DFT results

1. clean RuAl(110) slab, surface Ru atom (bonded to 6 Al and 4 Ru, and to Si and Cl of the adsorbate; 0.2 Å above the adsorbate-free surface's top heavy atom; one of 2 alike) beside reacted SiMe2Cl2 (split into C2H6Si (on Ru) and 2 × Cl (on Al and Ru)), coverage = 1.00/nm2: r2SCAN+rVV10 (remark: other products may be lower) minimum bond distance r_min(Ru–Al) 2.56 Å, distance from Ru to its farthest bonded Al neighbor 2.71 Å, minimum bond distance r_min(Ru–Ru) 2.84 Å, maximum Ru–Ru bond length 3.12 Å, Ru–Si bond length to the adsorbate 2.39 Å, Ru–Cl bond length to the adsorbate 2.50 Å
2. Y-substituted wurtzite Al0.83Sc0.17N (16.7% cation-site substitution), fully relaxed, one Al32Sc8Y8N48 SQS, uniform switching through the layered hexagonal (P6_3/mmc) structure: r2SCAN+rVV10 VTS per cation 23.08 Å³, c/a ratio at the saddle point 1.274, theoretical E_gap (at the transition state) 1.91 eV